DFT results

CuSeO3 (space group P-1) by HSE06+D3(BJ) (remark: not the ground state) => calculated E_g 3.01 eV; vs observed: CuSeO3 (phase not stated): band gap = 3.9 eV
tin arsenide (space group P6₃/mmc) by PET-OMAD-S (machine-learned potential) => G_H 30.28 GPa, Young's modulus (Voigt–Reuss–Hill average) 78.86 GPa, C11 89.09 GPa, C12 50.06 GPa, C13 47.17 GPa, C33 140.7 GPa